formula; symmetry; method; result
Ca₂Pt₂Ag; C2/c; r2SCAN meta-GGA; "Pt 5d orbital occupancy per atom 9.4; Pt 5d-band center vs. EF (occupied states) -2.81 eV; Ag 4d orbital occupancy per atom 9.9; Ag 4d-band center vs. EF (occupied states) -4.89 eV"
Ca₇MnN₆; Pbcn; r2SCAN meta-GGA; "Mn 3d orbital occupancy per atom 5.2; VBM-referenced center of mass of the occupied Mn 3d partial DOS -3.88 eV; N 2p orbital occupancy per atom 4.7; VBM-referenced center of mass of the occupied N 2p partial DOS -2.96 eV"
Y₃CoAl₃Sn₂; P-62m; r2SCAN meta-GGA; "Sn 5s orbital occupancy per atom 1.2; Sn 5s-band center vs. EF (occupied states) -8.09 eV; Sn 5p orbital occupancy per atom 3.0; Sn 5p-band center vs. EF (occupied states) -2.78 eV"
V₄W₃Mo; Pmmm; r2SCAN meta-GGA; "V 3d orbital occupancy per atom 3.9; V 3d-band center vs. EF (occupied states) -1.60 eV; W 5d orbital occupancy per atom 5.0; W 5d-band center vs. EF (occupied states) -2.18 eV; Mo 4d orbital occupancy per atom 5.4; Mo 4d-band center vs. EF (occupied states) -2.11 eV"
Nb₂IrB₂; P4/mbm; r2SCAN meta-GGA; "Nb 4d orbital occupancy per atom 4.1; Nb 4d-band center vs. EF (occupied states) -3.48 eV; Ir 5d orbital occupancy per atom 7.7; Ir 5d-band center vs. EF (occupied states) -4.11 eV; B 2p orbital occupancy per atom 2.6; B 2p-band center vs. EF (occupied states) -4.36 eV"
KTl₂VSe₄; I-42m; r²SCAN+rVV10; "K 3p orbital occupancy per atom 6.0; VBM-referenced center of mass of the occupied K 3p partial DOS -13.31 eV; Tl 6s orbital occupancy per atom 1.8; VBM-referenced center of mass of the occupied Tl 6s partial DOS -4.08 eV; Tl 6p orbital occupancy per atom 1.1; V 3d orbital occupancy per atom 3.7"
Fr₂NaTlI₆; Fm-3m; r²SCAN+rVV10; "Tl 6s orbital occupancy per atom 1.3; VBM-referenced center of mass of the occupied Tl 6s partial DOS -6.01 eV; Tl 6p orbital occupancy per atom 1.6; I 5p orbital occupancy per atom 5.5; VBM-referenced center of mass of the occupied I 5p partial DOS -1.09 eV"
VCoNi; Cmcm; r2SCAN meta-GGA; "V 3d orbital occupancy per atom 4.0; V 3d-band center vs. EF (occupied states) -2.50 eV; Co 3d orbital occupancy per atom 7.7; Co 3d-band center vs. EF (occupied states) -2.78 eV; Ni 3d orbital occupancy per atom 8.8; Ni 3d-band center vs. EF (occupied states) -2.35 eV"
C₁₀H₁₂CdN₂O₈S₂; P2₁/c; r²SCAN+rVV10; "N 2p orbital occupancy per atom 3.7; VBM-referenced center of mass of the occupied N 2p partial DOS -3.79 eV; H 1s orbital occupancy per atom 0.6; VBM-referenced center of mass of the occupied H 1s partial DOS -5.64 eV; Cd 4d orbital occupancy per atom 10; VBM-referenced center of mass of the occupied Cd 4d partial DOS -5.72 eV"
LaSc₂Ga₃; P4/mmm; r2SCAN meta-GGA; "Ga 4s orbital occupancy per atom 1.2; Ga 4s-band center vs. EF (occupied states) -6.39 eV; Ga 4p orbital occupancy per atom 2.2; Ga 4p-band center vs. EF (occupied states) -2.27 eV"
LaY2; C2/m; r2SCAN meta-GGA; "La 5d orbital occupancy per atom 2.5; La 5d-band center vs. EF (occupied states) -1.01 eV; La 4f orbital occupancy per atom 0.1; La 4f-band center vs. EF (occupied states) -0.59 eV; Y 4d orbital occupancy per atom 1.9; Y 4d-band center vs. EF (occupied states) -0.89 eV"
Fe₃Rh₄Ga; P4/mmm; r2SCAN meta-GGA; "Ga 4p orbital occupancy per atom 2.4; Ga 4p-band center vs. EF (occupied states) -4.42 eV"
MnPt₉Sb₂; P4/mmm; r2SCAN meta-GGA; "Mn 3d orbital occupancy per atom 5.4; Mn 3d-band center vs. EF (occupied states) -3.12 eV; Pt 5d orbital occupancy per atom 9.1; Pt 5d-band center vs. EF (occupied states) -3.57 eV; Sb 5s orbital occupancy per atom 1.7; Sb 5s-band center vs. EF (occupied states) -10.48 eV"
Ba₃Rh₄Zn₂; C2/m; r2SCAN meta-GGA; "Ba 5p orbital occupancy per atom 6.0; Ba 5p-band center vs. EF (occupied states) -13.52 eV; Rh 4d orbital occupancy per atom 8.8; Rh 4d-band center vs. EF (occupied states) -1.83 eV; Zn 3d orbital occupancy per atom 10; Zn 3d-band center vs. EF (occupied states) -7.08 eV"
CsRbTl₂Br₈; I-4; r²SCAN+rVV10; "Cs 5p orbital occupancy per atom 6.0; VBM-referenced center of mass of the occupied Cs 5p partial DOS -6.20 eV; Rb 4p orbital occupancy per atom 6.0; VBM-referenced center of mass of the occupied Rb 4p partial DOS -8.94 eV; Tl 6s orbital occupancy per atom 1.1; VBM-referenced center of mass of the occupied Tl 6s partial DOS -5.59 eV"
SrSeO4; I41/a; r2SCAN meta-GGA; "Se 4p orbital occupancy per atom 1.4; VBM-referenced center of mass of the occupied Se 4p partial DOS -5.17 eV; O 2p orbital occupancy per atom 5.0; VBM-referenced center of mass of the occupied O 2p partial DOS -1.99 eV"
Sc₆As₂Te₃Se; C2/m; r2SCAN meta-GGA; "Te 5s orbital occupancy per atom 1.7; Te 5s-band center vs. EF (occupied states) -12.47 eV; Te 5p orbital occupancy per atom 4.7; Te 5p-band center vs. EF (occupied states) -4.07 eV; Se 4p orbital occupancy per atom 4.7; Se 4p-band center vs. EF (occupied states) -5.25 eV"
Rb₂CuBr₂Cl₂; Cmce; r²SCAN+U+rVV10; "Cl 3p orbital occupancy per atom 5.6; VBM-referenced center of mass of the occupied Cl 3p partial DOS -2.02 eV"
La₂IrAu₃Ge₄; P4mm; r2SCAN meta-GGA; "Au 5d orbital occupancy per atom 9.5; Au 5d-band center vs. EF (occupied states) -5.16 eV; Ge 4s orbital occupancy per atom 1.5; Ge 4s-band center vs. EF (occupied states) -8.89 eV; Ge 4p orbital occupancy per atom 2.9; Ge 4p-band center vs. EF (occupied states) -3.45 eV"
Cu₅Au; Cmmm; r2SCAN meta-GGA; "Cu 3d orbital occupancy per atom 9.8; Cu 3d-band center vs. EF (occupied states) -2.87 eV; Au 5d orbital occupancy per atom 9.7; Au 5d-band center vs. EF (occupied states) -5.28 eV"
HfFeIn₅; P4/mmm; r2SCAN meta-GGA; "Hf 5d orbital occupancy per atom 3.2; Hf 5d-band center vs. EF (occupied states) -2.49 eV; Fe 3d orbital occupancy per atom 6.9; Fe 3d-band center vs. EF (occupied states) -2.58 eV; In 5s orbital occupancy per atom 1.1; In 5s-band center vs. EF (occupied states) -6.25 eV"
Ag2Bi2SeS3; Imm2; r2SCAN meta-GGA; "Ag 4d orbital occupancy per atom 9.9; VBM-referenced center of mass of the occupied Ag 4d partial DOS -3.37 eV; Bi 6s orbital occupancy per atom 1.9; VBM-referenced center of mass of the occupied Bi 6s partial DOS -10.92 eV; Bi 6p orbital occupancy per atom 2.2; Se 4p orbital occupancy per atom 4.7"
MnPtCuZn; F-43m; r2SCAN meta-GGA; "Mn 3d orbital occupancy per atom 5.5; Mn 3d-band center vs. EF (occupied states) -3.25 eV; Pt 5d orbital occupancy per atom 9.2; Pt 5d-band center vs. EF (occupied states) -3.74 eV; Cu 3d orbital occupancy per atom 9.8; Cu 3d-band center vs. EF (occupied states) -3.09 eV"
Sr₂GaSbAs; P2₁/m; r²SCAN+rVV10; "Ga 4s orbital occupancy per atom 1.2; Ga 4s-band center vs. EF (occupied states) -7.21 eV; Ga 4p orbital occupancy per atom 2.4; Sb 5s orbital occupancy per atom 1.6; Sb 5s-band center vs. EF (occupied states) -9.56 eV; Sb 5p orbital occupancy per atom 4.0"
potassium chromite (KCrO₂); R-3m; r²SCAN+U; "K 3p orbital occupancy per atom 5.9; VBM-referenced center of mass of the occupied K 3p partial DOS -13.81 eV; Cr 3d orbital occupancy per atom 4.1; VBM-referenced center of mass of the occupied Cr 3d partial DOS -2.16 eV; O 2p orbital occupancy per atom 5.1; VBM-referenced center of mass of the occupied O 2p partial DOS -3.19 eV"
NbVCo; Amm2; r2SCAN meta-GGA; "Nb 4d orbital occupancy per atom 4.3; Nb 4d-band center vs. EF (occupied states) -2.08 eV; V 3d orbital occupancy per atom 4.0; V 3d-band center vs. EF (occupied states) -1.80 eV; Co 3d orbital occupancy per atom 7.7; Co 3d-band center vs. EF (occupied states) -2.55 eV"
YPt₃P; I4mm; r2SCAN meta-GGA; "Y 4d orbital occupancy per atom 2.0; Y 4d-band center vs. EF (occupied states) -3.36 eV; Pt 5d orbital occupancy per atom 8.9; Pt 5d-band center vs. EF (occupied states) -4.04 eV; P 3p orbital occupancy per atom 3.5; P 3p-band center vs. EF (occupied states) -6.03 eV"
BaSrMgTeO6; F-43m; r2SCAN meta-GGA; "Ba 5p orbital occupancy per atom 5.9; VBM-referenced center of mass of the occupied Ba 5p partial DOS -10.01 eV; Te 5s orbital occupancy per atom 0.6; VBM-referenced center of mass of the occupied Te 5s partial DOS -9.15 eV; Te 5p orbital occupancy per atom 1.2; VBM-referenced center of mass of the occupied Te 5p partial DOS -5.20 eV"
MgInCrO₄; P4₁22; r²SCAN+U; "O 2p orbital occupancy per atom 5.1; VBM-referenced center of mass of the occupied O 2p partial DOS -3.06 eV"
ditantalum pentoxide (Ta₂O₅); C2/m; r²SCAN+rVV10; "Ta 5d orbital occupancy per atom 2.3; VBM-referenced center of mass of the occupied Ta 5d partial DOS -4.13 eV; O 2p orbital occupancy per atom 4.9; VBM-referenced center of mass of the occupied O 2p partial DOS -2.81 eV"
Rb₂Y₂Te₃S; P3m1; r²SCAN+rVV10; "Rb 4p orbital occupancy per atom 6.0; VBM-referenced center of mass of the occupied Rb 4p partial DOS -11.44 eV; Y 4d orbital occupancy per atom 1.8; Te 5s orbital occupancy per atom 1.7; VBM-referenced center of mass of the occupied Te 5s partial DOS -10.17 eV; Te 5p orbital occupancy per atom 4.8"
SrRhPdSnSb; P4/nmm; r2SCAN meta-GGA; "Sn 5p orbital occupancy per atom 2.9; Sn 5p-band center vs. EF (occupied states) -3.01 eV; Sb 5s orbital occupancy per atom 1.6; Sb 5s-band center vs. EF (occupied states) -10.26 eV; Sb 5p orbital occupancy per atom 3.6; Sb 5p-band center vs. EF (occupied states) -3.76 eV"